Simulation summary

## Ba₂RuNbO₆ [#123]
DFT (PBEsol) results
volume per atom: 13 Å³ per atom